Simulation summary

crystal	symmetry	system	experiment	theory	remark	result
(110)-oriented Zr2HfCN2 surface	I4/mmm, tetragonal	film 11.4 angstroms in thickness	-	MS0	-	E_vac − E_F 2.37 eV
CoNaCs2F6	R-3m, rhombohedral	-	-	DFT (PBEsol)	-	theoretical E_LUMO − E_HOMO 0.045 eV
(10-11)-oriented PtRu6 surface	R-3m, rhombohedral	film 9.3 angstroms in thickness	-	r²SCAN+SOC	-	E_vac − E_F 4.69 eV
Ga6In2Se7S	Cm, monoclinic	-	-	HSE06+D3	-	theoretical minimum direct energy gap 1.759 eV
iron (Fe)	P6/mmm, hexagonal	(11-20) facet, film 3.8 angstroms in thickness	Fe (Im-3m): mean surface energy = 2 J/m²	PBEsol+SOC	-	surface energy 2.67 J m-2
SnHgCuAgS4	I-4, tetragonal	point defect Mn_Cu, substituted fraction x = 1/8	-	r2SCAN meta-GGA	-	a-axis length 5.767 angstrom; length of lattice vector c 11.15 angstrom; mean dopant-site bond length (CN = 4) 2.403 angstrom; ΔV_atom/V_atom 1.071 %
hawleyite (cadmium sulphide)	-	-	CdS (P63mc): shear modulus = 15 GPa, Young's modulus = 45 GPa; CdS (hexagonal, P63mc): Poisson's ratio = 0.38 (293 K, polycrystal average from single-crystal data)	rVV10	-	polycrystalline shear modulus in the Voigt-Reuss-Hill approximation 15.60 GPa; Young's modulus (Voigt–Reuss–Hill average) 42.85 GPa; C11 67.57 GPa; C12 50.73 GPa; C44 23.56 GPa; VRH Poisson's ratio 0.373
LaCu4Ga	F-43m	Zn substituting for Cu, 1 in 16	-	AM05	doubtful: it includes the strain energy of another functional's geometry	energy of substitution 0.16 eV